{"formula": "VGaO2", "case": "(11-20) film, about 8 Å thick (on the ordered crystal's own axes)", "xc": "PBEsol+DMFT", "calculated bandgap energy [eV]": 0.00}
{"formula": "IrSiTe(100) slab", "sg": "No. 14", "case": "t_film = 17.3 Å", "xc": "DFT-HSE06", "electron affinity [eV]": 4.56}